Within r²SCAN, a Ga atom (bonded to 4 O; 3.88 Å from the defect) at an O vacancy holding two H (charge +2; as one H on metal and a hydroxyl; the missing O was bonded to 1 In and 2 Ga; nearest metals Ga at 1.7 Å, In at 2.2 Å, Ga at 2.5 Å, Zn at 3.0 Å and Ga at 3.5 Å) in InGaZnO4 (amorphous, low density, 5.53 g/cm³) (remark: not checked against measurements; a learned potential made the glass; without the cell's charged background, about 0.2 eV higher per unit of positive charge; with the core hole its sign may differ) is found to have an initial-state Ga 1s core-level binding energy shift relative to the Ga average in the defect-free film of 0.24 eV and a Ga 1s binding energy shift in the initial-state approximation, relative to the same atom without the defect of -0.02 eV.